| Crystal | Space group | measured | Method | Calculated minimum direct band gap [eV] |
|---|---|---|---|---|
| Ca1 O1 | Pm-3m, No. 221 | Ca1 O1 (phase not stated): smallest direct gap = 6.88 eV (2 K, at X) | HSE06 | 4.83 |